Simulation summary

Calculations on a Ga atom (with a share of the trapped electrons; neighbours O at 1.86, 1.93 and 2.01 Å; nearest metal Ga at 2.59 Å; 2.78 Å from the defect) at interstitial H (charge -1; as a hydroxyl; nearest metals Ga at 2.5 Å, In at 2.7 Å, Ga at 2.8 Å, Ga at 3.0 Å and In at 3.1 Å) in amorphous In-Ga oxide (In:Ga = 1:2) with LAK ΔSCF on r²SCAN geometries (remark: not checked against measurements; a learned potential made the glass; metals trap two of the electrons, and in HSE06 such forms are almost never as stable as charge +1; without the cell's charged background, about 0.2 eV higher per unit of positive charge) yield a XPS chemical shift ΔE$_{b}$ of the Ga 2p level relative to its mean in the defect-free film of -0.81 eV.
With PBEsol ΔSCF on r²SCAN+rVV10 geometries, we obtain for a surface Hf atom (bonded to 6 O, and to Cl of the adsorbate; 1.3 Å below the adsorbate-free surface's top heavy atom; one of 4 alike) beside reacted GeCl4 (split into Cl3Ge (on Hf and O) and Cl (on Hf)) on clean monoclinic HfO$_{2}$($\bar{1}$11) slab (adsorbate coverage of 0.76 per nm²) (remark: its lab check passed, but had no case like this; other products may be lower; less sure for a transition metal in a compound) an E$_{B}$(Hf 4f7/2) − E$_{B}$(substrate Hf 4f7/2) of 0.10 eV.
With ωB97M-V//r²SCAN+rVV10, we obtain for atomic N on bare m-WO$_{3}$ (001) (0.92 adsorbates per nm²) (remark: not checked against measurements; at best metastable, as a reacted form is lower in r2SCAN+rVV10) an adsorbate binding energy E$_{b}$ (more negative = stronger binding) of -1.57 eV and an adsorption energy relative to ½ N$_{2}$ of 3.43 eV.
Calculations on the $\mathrm{Hf_{Si}}$–$\mathrm{P_{Si}}$ center in low quartz (silica) (charge 0, spin 1/2, about C1 symmetry, nucleus: Si with 4 O at 1.60 to 1.63 Å, 3.14 Å from the atom with the most spin) with HSE06 (remark: this charge is never the stable one; the isotropic part lacks core polarization) yield a ²⁹Si isotropic hyperfine coupling constant of -7.11 MHz and a ²⁹Si anisotropic HFCC A$_{aniso}$ (A∥ = A$_{iso}$ + 2A_aniso) of -1.90 MHz.
With r2SCAN, we obtain for Ge-substituted anatase TiO$_{2}$ (I41/amd) ([Ge] = 1.8×10²¹ cm⁻³, 6.25% of Ti sites) (non-SOC calculation, ordered array of neutral impurities, host at its undoped r2SCAN lattice constants) (remark: not checked against measurements) a ratio of doped to pristine conduction band velocity where E$_{F}$ would lie with one electron per dopant, corrected for the array's zone folding of 0.99, a conduction-band spectral weight after unfolding, at the energy one electron per impurity atom would reach of 89 %, a Ge character of the conduction band at the Fermi level corresponding to one electron per dopant of 0.0 % and a percentage contribution of the replaced atom to the undoped conduction band, at the level it would fill to if each dopant gave one electron of 6.0 %.
Calculations on Sr on La's site next to Sr on La's site in rhombohedral LaAlO3 in R-3c (charge 0, atom: Sr with 12 O at 2.58 to 2.90 Å and 2 Al at 3.23 to 3.24 Å, part of the defect) with r²SCAN ΔSCF (remark: such values missed their lab check, which had only other elements) yield a ΔE$_{B}$(Sr 3d) relative to Sr_La (q = -1) of 0.32 eV, a Sr 3d BE shift due to initial-state effects, relative to the Sr-on-La defect at q = -1 of 0.31 eV and a final-state contribution to the Sr 3d core-level shift relative to Sr on the La site in charge state -1 of 0.01 eV.
With r2SCAN, we obtain for the $\mathrm{Mg_{Ga}}$–$\mathrm{V_{Ga}}$ center in wurtzite gallium nitride in #186 (net magnetization 2 μB (q = +2), 1 μB (q = +1)) (remark: the same atoms are lower as another defect; one charge would lose its carrier to a band; from an extrapolated curve; such barriers missed their lab check, and real ones can be far lower) a Marcus barrier for electron capture in charge state +2 of 2.06 eV and a Marcus barrier for hole capture in charge state +1 of 0.15 eV.
Calculations on a Ga vacancy near the interface of pseudomorphic Al0.5Ga0.5N on GaN(0001) (1.0 Å into the Al0.5Ga0.5N from interface 2, the N face, (000-1), of GaN against Al0.5Ga0.5N, at a site bonded to 4 N) with HSE06 (remark: one site in one model; this method missed its lab check) yield an E$_{t}$ − E$_{v}$ (0/-1), GaN of 1.28 eV, an energy from the 0/-1 defect transition level up to the GaN CBM of 1.93 eV, an E$_{t}$ − E$_{v}$ (0/-1), Al$_{0.5}$Ga$_{0.5}$N of 1.64 eV, an energy from the 0/-1 defect transition level up to the Al$_{0.5}$Ga$_{0.5}$N CBM of 2.50 eV, an E$_{t}$ − E$_{v}$ (-1/-2), GaN of 1.73 eV and an energy from the -1/-2 defect transition level up to the GaN CBM of 1.49 eV.
With r²SCAN ΔSCF on r²SCAN+rVV10 geometries, we obtain for a surface Al atom (bonded to 3 O, and to F of the adsorbate; 0.2 Å above the adsorbate-free surface's top heavy atom) beside intact adsorbed CH3F on clean α-Al$_{2}$O$_{3}$(0001) slab (adsorbate coverage of 0.73 per nm²) (remark: its lab check passed, but had no case like this) an E$_{B}$(Al 2p3/2) − E$_{B}$(substrate Al 2p3/2) of 0.22 eV, an initial-state term of ΔE$_{B}$(Al 2p3/2) relative to the substrate line of -0.30 eV and a final-state contribution to the Al 2p3/2 core-level shift relative to the substrate peak of 0.52 eV.
Calculations on the reaction ZrI3* + F* → Zr vacancy + ZrFI3(g) at a top Zr atom (originally bonded to 6 F) on ($\bar{1}$11) face of β-ZrF$_{4}$ (1.80 nm² surface cell) with HSE06-D3(BJ)//r²SCAN+rVV10 (remark: not checked against measurements) yield an energy cost of releasing the etch product from the surface into the gas phase of 1.91 eV.
Calculations on the $\mathrm{N_{O}}$–$\mathrm{H_{i}}$ center in cubic yttrium oxide in #206 (charge -1, spin 1/2, about C1 symmetry, nucleus: Y with 5 O at 2.24 to 2.39 Å, 1 N at 2.43 Å and 1 H at 2.53 Å, with the most spin) with r²SCAN on HSE06 geometries (remark: this charge is never the stable one) yield an atomic spin population (Voronoi partitioning) of 0.155 electrons.
Calculations on the reaction Si-N + CH3OH → Si-OCH3 + H-N of one molecule with one Si-N bond in amorphous SiOCN with 11 at.% H (Si$_{40}$O$_{40}$N$_{18}$C$_{10}$H$_{14}$ model) (at one 1.74 Å bond picked for a low transition state, with the attacked Si bonded to 1 O and 3 N, and the leaving N to 3 Si at angles of 110° and 115° to the bond, in the product) with r²SCAN+rVV10 (remark: the glass is a bond-switching model; the attacked bond doesn't fully break) yield a partial charge of the attacked silicon from Bader analysis of 3.16 e, a net Bader charge on the departing N of -2.06 e, an AIM charge on the oxygen atom from the reactant molecule of -1.37 e and a net Bader charge on the transferring H of 0.51 e.